1. bare monoclinic ZrO2(001), Cl atom (bonded to 2 Zr of the surface) of reacted SiMe3Cl (split into C3H9Si (on O) and Cl (on Zr)), coverage 0.93 per nm²: r2SCAN ΔSCF on r2SCAN+rVV10 geometries (remark: its lab check passed, but had no case like this; the surface is metastable, as it has a lower form; other products may be lower) core-level Cl 2p3/2 binding energy (from the vacuum level of the adsorbate-free surface, calibrated to one measured line) 204.10 eV
2. Al(111) (clean surface), Cl atom (bonded to Ta, and to Al of the surface; Cl-Ta 2.46 Å, Cl-surface Al 2.59 Å) of intact adsorbed TaCl5, coverage 0.91 × 10¹⁴ cm⁻²: r2SCAN ΔSCF on r2SCAN+rVV10 geometries (remark: its lab check passed, but had no case like this) core-level Cl 2p3/2 binding energy (from the Fermi level, calibrated to one measured line) 198.37 eV